Calculated properties

| Formula | Space group | Case | Functional | Remark | Result |
|---|---|---|---|---|---|
| trigonal Nb2C | P-3m1 | (10-10) slab, 10.9 Å film | PBEsol | - | density of electronic states g(E) within roughly 0.2 eV on either side of the Fermi level 0.673 states/eV per atom |
| NiAl | - | thin (110)-oriented layer, about 8 Å thick, with Mn for the outermost Al | LDA | - | density of electronic states g(E) within roughly 0.2 eV on either side of the Fermi level 0.650 states/eV per atom; degree of spin polarisation around EF -12.06 %; largest on-site spin moment 3.415 Bohr magnetons |
| α-Tb | - | (0001) slab, 5.8 Å film | PBEsol | not the ground state; doubtful: the run may have ended in a false, metastable or unconverged electronic or spin state | density of electronic states g(E) within roughly 0.2 eV on either side of the Fermi level 2.548 states/eV per atom; degree of spin polarisation around EF -17.24 %; largest on-site spin moment 6.939 Bohr magnetons |
| monoclinic HfTaSe2Te2 | Pm | free-standing 2D crystal, 2 layers | PBE | - | density of electronic states g(E) within roughly 0.2 eV on either side of the Fermi level 0.490 states/eV per atom |